Task: estimate the r2SCAN result for PbLu₂S₄ (Pnma).
Answer: density 6.82 g/cm³, energy above competing phases 49 meV/atom and cohesive energy 5.12 eV/atom
In the lab, PbLu2S4 (phase not stated) shows a density of 6.964 g/cm³ (orthorhombic, X-ray density).

Q: What does r2SCAN give for PdPtCdPb (Cmcm)?
A: The volume is 19.2 Å³/atom.

Q: What does r2SCAN give for BaZn(PO₄)F (Pna2₁)?
A: The magnetic moment is 0.00 μB/atom.

Q: What does r2SCAN give for the (001) surface of MgNiIr₅CdB₂ (P2/m)?
A: The surface energy is 1.98 J/m2.